In the lab, Ga2O3 (C2/m) shows a band gap of 4.9 eV (bulk). With HSE06, we obtain for beta-Ga2O3 a calculated VBM–CBM gap of 4.18 eV.
Measurements on InP (F-43m) find a surface energy of 0.86 J/m² ((110) face, fracture surface energy). With r2SCAN+rVV10, we obtain for a (311)-oriented surface of zinc-blende InP (remark: may be polar) a surface energy of 1.03 J/m^2.
With r²SCAN, we obtain for Ga27SbAs26 (No. 216) an incompressibility of 71 GPa.
Calculations on a (110)-oriented surface of Heusler LiNi2Ge (No. 225) (NM calculation) with r²SCAN yield a surface energy of 1.18 J/m^2.
Calculations on a (331)-oriented surface of Heusler ScAu2In with r²SCAN yield a surface energy of 1.09 J/m^2.
With r2SCAN+rVV10, we obtain for YGeI (No. 164) a ρ of 5.43 g/cc, a formation energy with respect to competing phases of 85 meV/atom, a crystal binding energy relative to isolated atoms of 4.41 eV per atom and an electronic density of states at the Fermi level N(EF) of 0.33 per eV per atom.
With r2SCAN+rVV10, we obtain for BaGaGeH (No. 156) a ρ of 5.57 g/cc, a formation energy with respect to competing phases of -38 meV/atom and a crystal binding energy relative to isolated atoms of 3.55 eV per atom.
Calculations on a C(N) center in Zr2ON2 (No. 12) with r²SCAN yield an acceptor-related photoluminescence bandwidth (room temperature) of 0.46 eV.
With r2SCAN+rVV10, we obtain for a (11-20)-oriented surface of AlB2-type ZrB2 a surface energy of 3.85 J/m^2.
With r2SCAN+rVV10, we obtain for a (0001)-oriented surface of Sr2AuO2I (No. 166) a surface energy of 0.54 J/m^2.
Calculations on the (210) surface of La2AsSe (P4/mmm) with r2SCAN+rVV10 yield a surface energy of 1.02 J/m^2.
With r2SCAN+rVV10, we obtain for Sr2CuO2Cl (No. 166) a ρ of 4.05 g/cc, a formation energy with respect to competing phases of 30 meV/atom and a crystal binding energy relative to isolated atoms of 4.92 eV per atom.